compound & space group & theory & result \\
\hline
InLa$_2$Rh$_4$Zn$_5$ & Cmmm & PBEsol & D(E) averaged from about 0.4 eV below to about 0.4 eV above E$_F$ 0.578 states/eV per atom; arithmetic mean of the Voigt and Reuss shear moduli 39.77 GPa; E$_{VRH}$ 107.4 GPa; max. Γ phonon freq. (computed cell) 262.4 cm-1; polycrystalline Poisson's ratio ν (Hill average) 0.350; aggregate compressional wave velocity V$_P$ 4.421 km/s \\
B$_2$CoFe$_2$ & P2/m & PBEsol & D(E) averaged from about 0.4 eV below to about 0.4 eV above E$_F$ 0.889 states/eV per atom; spin polarisation near the Fermi level -48.80 %; max. Γ phonon freq. (computed cell) 808.5 cm-1; maximum atom-resolved spin moment 1.538 μ_B \\